Simulation summary

compound  space group  system  functional  remark  result
gold (Au)  -  (111)-oriented surface, 4.7 Å slab  r2SCAN+D3(BJ)  doubtful  N(E) within ~0.2 eV of E_F 0.280 states/eV per atom
cobalt metal (Co)  Fd-3m, No. 227  (111)-oriented surface, 5.6 Å slab  PBEsol  -  N(E) within ~0.2 eV of E_F 1.315 states/eV per atom; near-E_F spin polarization -66.20 %; highest spin moment of any atom 1.868 μ_B
Mg3Sn (0001) surface  P63/mmc, No. 194  12.9 Å slab  r2SCAN  doubtful  N(E) within ~0.2 eV of E_F 0.379 states/eV per atom
NbSe2  P63/mmc  sheet, 1 layer  LDA  -  N(E) within ~0.2 eV of E_F 0.894 states/eV per atom
MoSiC2  R3m  (11-20) surface, 7.8 Å film  PBEsol  -  N(E) within ~0.2 eV of E_F 0.463 states/eV per atom
delta′-LiAl3 (111) surface  -  4.6 Å slab  LDA (VWN)  doubtful  N(E) within ~0.2 eV of E_F 0.439 states/eV per atom
AuIn4 (100) surface  C2/m, No. 12  6.0 Å slab  AM05  -  N(E) within ~0.2 eV of E_F 0.442 states/eV per atom
chromium monophosphide (CrP)  -  (100)-oriented slab, ca. 8 Å thick, outermost phosphorus exchanged for antimony  PBEsol  doubtful  N(E) within ~0.2 eV of E_F 0.955 states/eV per atom; near-E_F spin polarization 4.12 %; highest spin moment of any atom 1.154 μ_B
rutile tungsten(IV) oxide (110) surface  -  14.0 Å slab  PBEsol  -  N(E) within ~0.2 eV of E_F 0.324 states/eV per atom
Ti2SiGe  C2/m  -  WC  -  N(E) within ~0.2 eV of E_F 0.504 states/eV per atom; mean Fermi speed 3.558 10⁵ m/s
moncheite (platinum ditelluride)  -  (10-10)-oriented surface, 7.0 Å slab  PBE  -  N(E) within ~0.2 eV of E_F 0.222 states/eV per atom
LaNi2Ge2  I4/mmm, No. 139  -  r2SCAN+rVV10  -  N(E) within ~0.2 eV of E_F 0.738 states/eV per atom